Calculated properties

## reaction Ru(dmpd)2* → Ru(dmpd)* + dmpd* on Ru(0001) precovered with 1.3 dmpd per nm², 1.59 nm² cell, dmpd: 2,4-dimethylpentadienyl
harmonic transition-state theory on optB88-vdW//rev-vdW-DF2 results
remark: the same calculation in rev-vdW-DF2 missed its lab check on clean surfaces' barriers; any barrier to entering the layer is left out; the saddle is mainly another motion than the bond's breaking; may be too fast, as any rise to the separated fragments isn't counted
base-10 logarithm of the reaction probability per incident gas molecule at 300 °C, if not blocked by the layer: -3.3

## bond cleavage in CH$_3$CH$_2$OH* to yield CH$_3$CHOH* and H* on Rh(111) with an acetylacetonate adlayer of 1.9 ligands nm⁻², 1.57 nm² cell, acac: acetylacetonate
harmonic transition-state theory on optB88-vdW//rev-vdW-DF2 results
remark: the same calculation in rev-vdW-DF2 missed its lab check on clean surfaces' barriers; any barrier to entering the layer is left out
base-10 logarithm of the reaction probability per incident gas molecule at 300 °C, if not blocked by the layer: -3.3